{"compound": "ZnO₂ (zinc dioxide)", "space_group": "Pa3̄", "method": "DFT (r2SCAN)", "avg. Bader vol. (Zn) [Å^3]": 8.7, "avg. Bader vol. (O) [Å^3]": 10.1}
{"compound": "Ta₆Mo₅Pd", "space_group": "Immm", "method": "DFT (r2SCAN)", "average QTAIM charge of Ta [e]": 0.69, "average QTAIM charge of Mo [e]": -0.57, "average QTAIM charge of Pd [e]": -1.29}
{"compound": "Y11Zn4Al9", "space_group": "Cmmm", "method": "DFT (r2SCAN)", "d_NN(Al–Al) [angstrom]": 2.86, "first-neighbor distance r(Zn–Al) [angstrom]": 2.86, "first-neighbor distance r(Y–Zn) [angstrom]": 2.88, "first-neighbor distance r(Y–Al) [angstrom]": 3.13}
{"compound": "CoSnS", "space_group": "Pmn2₁", "method": "DFT (r2SCAN)", "n(Co 3d) per atom summed over filled states": 7.9, "occupied Co 3d band center relative to the Fermi level [eV]": -1.74, "n(Sn 5s) per atom summed over filled states": 1.5, "occupied Sn 5s band center relative to the Fermi level [eV]": -7.12, "n(Sn 5p) per atom summed over filled states": 2.4, "occupied Sn 5p band center relative to the Fermi level [eV]": -3.57}